DFT results

When the (001) rock salt YN surface (Fm-3m, No. 225) (4.9 Å thin film) is calculated with PBE (remark: doubtful: it includes the strain energy of another functional's geometry), the surface energy per unit area is 0.92 J/m^2. When the (010) Sb2SSeTe surface (P2_1/m, No. 11) (6.1 Å thin film) is calculated with PBE (remark: doubtful: the cell's symmetry or starting geometry may have kept it from a lower structure), the surface energy per unit area is 0.40 J/m^2. When the (100) surface plane of VO2(R) (9.2 Å thin film) is calculated with SevenNet-0 (machine-learned potential), the surface energy per unit area is 0.64 J/m^2. We ran PBE on the (001) orthorhombic Mo2C surface (10.4 Å thin film) and found that its surface energy per unit area is 3.20 J/m^2. When the (0001) SnO2 surface (P3_121, No. 152) (6.3 Å thin film) is calculated with SevenNet-0+D3(BJ) (machine-learned potential), the surface energy per unit area is 1.14 J/m^2. When the (010) WMo2 surface (C2/m, No. 12) (4.4 Å thin film) is calculated with SevenNet-l3i5 (machine-learned potential), the surface energy per unit area is 2.53 J/m^2. When the (100) NbW surface (Cmmm, No. 65) (9.6 Å thin film) is calculated with PBE (remark: doubtful: it includes the strain energy of another functional's geometry), the surface energy per unit area is 3.34 J/m^2. When the (001) surface of Hf3CN2 (Immm) (19.3 Å film) is calculated with SevenNet-l3i5 (machine-learned potential), the surface energy per unit area is 1.91 J/m^2. We ran PBEsol on the (110) IrPd surface (P4/mmm, No. 123) (9.7 Å thin film) (remark: doubtful: it includes the strain energy of another functional's geometry) and found that its surface energy per unit area is 2.54 J/m^2. We ran rVV10 on the (100) t-HfO2 surface (3.6 Å thin film) (remark: doubtful: it includes the strain energy of another functional's geometry) and found that its surface energy per unit area is 1.24 J/m^2. We ran PBE on the (010) α-Bi2Pd surface (C2/m, No. 12) (8.7 Å thin film) and found that its surface energy per unit area is 0.59 J/m^2. We ran PBEsol on the (10-10) Li3N surface (P6/mmm, No. 191) (12.5 Å thin film) and found that its surface energy per unit area is 0.56 J/m^2. We ran TPSS on the (100) Cd2ZnSe3 surface (I-4m2, No. 119) (4.3 Å thin film) (remark: doubtful: it includes the strain energy of another functional's geometry) and found that its surface energy per unit area is 0.21 J/m^2. We ran MACE-MPA-0 (machine-learned potential) on the (100) surface of monoclinic InGaO3 (C2/m) (6.5 Å film) and found that its surface energy per unit area is 0.38 J/m^2. When the (11-20) Si3C surface (R3m, No. 160) (8.2 Å thin film) is calculated with PBEsol, the surface energy per unit area is 1.04 J/m^2. We ran PBE on the (100) TiW4 surface (C2/m, No. 12) (19.4 Å thin film) and found that its surface energy per unit area is 3.41 J/m^2.